formula, symmetry, method, "near-Fermi-level density of states (DOS, window half-width ≈ 0.4 eV) [states/eV per atom]"
Mo, Im-3m, LDA (VWN), 0.665